First-principles data

| compound | system | theory | minimum center–ligand bond length r(Xe–F) [Å] | longest center-to-ligand Xe–F distance [Å] | θ_min(F–Xe–F) [degrees] | ∠(F–Xe–F)_max [degrees] |
|---|---|---|---|---|---|---|
| gaseous XeF3⁻ | singlet, anion of: xenon trifluoride | ωB97X-D3(BJ) | 1.995 | 2.494 | 73 | 165 |